Calculated properties

Calculations on the Au-Mn-Ga compound Au4MnGa (space group Cmmm, #65) with HSE12 yield a density of states within about 0.2 eV of the Fermi energy of 0.218 states/eV per atom, a spin polarisation of the electronic states near the Fermi level of -9.54 % and a largest on-site spin moment of 4.523 μB. With WC, we obtain for the magnesium lanthanum chromium oxide MgLa2CrO6 (space group R-3, #148) ((0001) biaxial strain, ε = -1.6%) a density of states within about 0.2 eV of the Fermi energy of 0.519 states/eV per atom, a spin polarisation of the electronic states near the Fermi level of 100 % and a largest on-site spin moment of 1.718 μB. In the lab, Mn4N (Pm-3m) shows an ordered moment of 0.9 μB (for Mn, face-centre Mn site, antiparallel to corner Mn). Calculations on Mn4N (tetramanganese nitride) (space group Pm-3m, #221) with MS-PBEl yield a density of states within about 0.2 eV of the Fermi energy of 0.974 states/eV per atom, a spin polarisation of the electronic states near the Fermi level of -33.96 % and a largest on-site spin moment of 3.822 μB. With TM, we obtain for the W-Rh compound WRh2 (space group I4/mmm, #139) a density of states within about 0.2 eV of the Fermi energy of 0.715 states/eV per atom and an average Fermi velocity of 5.574 10⁵ m/s. Calculations on the lutetium rhodium copper germanide Lu2RhCuGe4 (space group Amm2, #38) (-3% strain along [010], no Poisson relaxation) with r²SCAN yield a density of states within about 0.2 eV of the Fermi energy of 0.264 states/eV per atom, a strain energy of 7.697 meV/atom and a uniaxial stress σ (positive in tension) of -4.104 GPa. With TASK, we obtain for the Pd-Au-In compound Pd3Au3In2 (space group Pmmm, #47) (remark: doubtful: the k-mesh, or the interpolation on it, may be too coarse) a density of states within about 0.2 eV of the Fermi energy of 0.336 states/eV per atom. Calculations on the Sr-Au-Pd-Ga compound Sr2AuPd3Ga4 (space group P-4m2, #115) with r²SCAN yield a density of states within about 0.2 eV of the Fermi energy of 0.504 states/eV per atom. With BLYP, we obtain for Mo6InSi (space group P4/mmm) (on the lattice of Mo6AlSi) a density of states within about 0.2 eV of the Fermi energy of 0.870 states/eV per atom. With PBEsol, we obtain for the copper aluminum antimonide CuAl6Sb2 (space group P-62m, #189) (remark: doubtful) a density of states within about 0.2 eV of the Fermi energy of 0.406 states/eV per atom. With HSE06, we obtain for Ba3SiF2 (space group Immm, #71) a density of states within about 0.2 eV of the Fermi energy of 0.200 states/eV per atom. With r²SCAN, we obtain for the cobalt chromium chloride CoCrCl6 (space group R-3, #148) a density of states within about 0.2 eV of the Fermi energy of 0.577 states/eV per atom, a spin polarisation of the electronic states near the Fermi level of -98.89 % and a largest on-site spin moment of 2.743 μB. Calculations on the Sc-Ag compound Sc2Ag (space group I4/mmm, #139) (in the Sc2Zn lattice) with r²SCAN yield a density of states within about 0.2 eV of the Fermi energy of 1.723 states/eV per atom and an average Fermi velocity of 2.169 10⁵ m/s. With HSE06, we obtain for WAlSe4 (space group Cmmm) a density of states within about 0.2 eV of the Fermi energy of 0.346 states/eV per atom. With PBEsol+D3(BJ)-ATM, we obtain for the U-Cu-Ga compound UCuGa (space group P6_3/mmc, #194) a density of states within about 0.2 eV of the Fermi energy of 1.267 states/eV per atom, a spin polarisation of the electronic states near the Fermi level of 43.55 % and a largest on-site spin moment of 1.875 μB. Calculations on the Ti-Fe-Ir compound TiFe4Ir (space group F-43m, #216) (+2.4% strain along [001], no Poisson relaxation) with r²SCAN (remark: doubtful) yield a density of states within about 0.2 eV of the Fermi energy of 0.866 states/eV per atom, a spin polarisation of the electronic states near the Fermi level of -57.63 %, a largest on-site spin moment of 2.756 μB, an orbital part of the moment on the most strongly magnetic element of 0.084 μB, a strain energy of 6.292 meV/atom and a uniaxial stress σ (positive in tension) of 6.293 GPa. With WC, we obtain for the Pt-Co-Al compound PtCo3Al4 (space group P4/mmm, #123) a density of states within about 0.2 eV of the Fermi energy of 0.337 states/eV per atom. Calculations on Y4SeO2 (space group R-3m, #166) ((11-20) biaxial strain, ε = -0.5%) with v2-sregTM yield a density of states within about 0.2 eV of the Fermi energy of 0.479 states/eV per atom. With r²SCAN, we obtain for the indium vanadium fluoride InVF6 (space group Fm-3m, #225) (in the LuVF6 lattice) (remark: doubtful: the average over energy may be far from the value at the Fermi level itself, and can even change the other way) a density of states within about 0.2 eV of the Fermi energy of 1.017 states/eV per atom. Calculations on Al4NAs3 (space group Amm2, #38) with TPSS yield a density of states within about 0.2 eV of the Fermi energy of 0.107 states/eV per atom. Calculations on the Mo-W-Co-Ni compound MoWCo4Ni2 (space group Cmmm, #65) ((010) biaxial strain, ε = +2.4%) with r2SCAN+rVV10 yield a density of states within about 0.2 eV of the Fermi energy of 1.101 states/eV per atom, a strain energy of 13.48 meV/atom and an average in-plane stress (tensile positive) of 7.289 GPa. Calculations on the Ba-Ca-Mn-Bi compound BaCaMn4Bi4 (space group Pm, #6) with HSE06 (remark: not the ground state) yield a density of states within about 0.2 eV of the Fermi energy of 0.275 states/eV per atom, a spin polarisation of the electronic states near the Fermi level of 44.48 % and a largest on-site spin moment of 4.281 μB. Calculations on the mercury indium antimonide HgInSb (space group C2/m, #12) with TM yield a density of states within about 0.2 eV of the Fermi energy of 0.358 states/eV per atom. With PBEsol, we obtain for the Ag-Cu compound AgCu7 (space group P-6m2, #187) (at a pressure of 9 GPa) a density of states within about 0.2 eV of the Fermi energy of 0.313 states/eV per atom. Calculations on the V-Co compound V2Co (space group I4/mcm, #140) with SCAN yield a density of states within about 0.2 eV of the Fermi energy of 1.095 states/eV per atom. Calculations on V4AlB5 (space group Amm2) with LDA (VWN) yield a density of states within about 0.2 eV of the Fermi energy of 0.473 states/eV per atom. With PBEsol, we obtain for the Co-Al compound Co5Al (space group Amm2, #38) (NM calculation) a density of states within about 0.2 eV of the Fermi energy of 2.156 states/eV per atom. Calculations on delafossite CoPdO2 (space group R-3m, #166) (+1.5% shear deformation between [1-100] and [0001]) with HSE06 yield a density of states within about 0.2 eV of the Fermi energy of 0.077 states/eV per atom, a strain energy of 0.491 meV/atom and a stress in shear of 1.032 GPa. With LDA, we obtain for Te3Se4 (space group C2/m, #12) a density of states within about 0.2 eV of the Fermi energy of 0.257 states/eV per atom. Calculations on TaMo2Se6 (space group Cm) (-2.4% biaxial strain in the (001) plane, other dimensions held) with rev-vdW-DF2 yield a density of states within about 0.2 eV of the Fermi energy of 0.464 states/eV per atom, a strain energy of 17.09 meV/atom and an average in-plane stress (tensile positive) of -5.613 GPa. In the lab, UAs (phase not stated) shows an ordered moment of 1.89 μB (for U, 78 K, neutron diffraction). Calculations on UAs (space group P63/mmc) with PBEsol yield a density of states within about 0.2 eV of the Fermi energy of 3.144 states/eV per atom, an average Fermi velocity of 0.716 10⁵ m/s, a spin polarisation of the electronic states near the Fermi level of 89.20 %, a largest on-site spin moment of 2.204 μB and an E − E(Pm-3m) of 446.8 meV/atom. Calculations on the Ta-Mn compound Ta2Mn (space group I4/mmm, #139) with LAK yield a density of states within about 0.2 eV of the Fermi energy of 0.322 states/eV per atom and an average Fermi velocity of 6.239 10⁵ m/s. Calculations on A15 AuV3 with MS-B86bl yield a density of states within about 0.2 eV of the Fermi energy of 1.614 states/eV per atom.